{"formula": "Ti4AuSnC2", "sg": "P-6m2", "xc": "DFT (r2SCAN)", "volume [Å³ per atom]": 14}
{"formula": "KAg2AsCl6", "sg": "R-3", "xc": "DFT (r2SCAN)", "volume [Å³ per atom]": 29}
{"formula": "Si₂TiZr", "sg": "Pmn2₁, no. 31", "xc": "r2SCAN+rVV10", "density of states within about 0.2 eV of the Fermi level [states/eV per atom]": 0.270}
{"formula": "CdHg3Se2STe", "sg": "Cm", "xc": "DFT (r2SCAN)", "volume [Å³ per atom]": 30}
{"formula": "Nb₂SnTi", "sg": "Ama2, no. 40", "xc": "DFT (r2SCAN)", "lattice constant a [Å]": 5.237, "lattice constant b [Å]": 7.460, "lattice constant c [Å]": 7.534, "density [g/cm³]": 7.952, "mean distance to the nearest neighbour [Å]": 2.693}
{"formula": "Hf2N2S", "sg": "Immm", "case": "-2.4% uniaxial strain along [010]", "xc": "DFT-PBEsol", "calculated band gap [eV]": 2.1}
{"formula": "CrAu8", "sg": "I4/mmm", "xc": "MACE-MPA-0 (machine-learned potential)", "shear modulus (Hill average) [GPa]": 24.26, "Young's modulus (Hill average) [GPa]": 68.67, "elastic constant C11 [GPa]": 172.4, "elastic constant C12 [GPa]": 109.0, "elastic constant C13 [GPa]": 125.2, "elastic constant C33 [GPa]": 152.9}
{"formula": "Z-phase TaCrN", "sg": "P4/nmm", "xc": "MACE-MPA-0 (machine-learned potential)", "volume [Å³ per atom]": 11}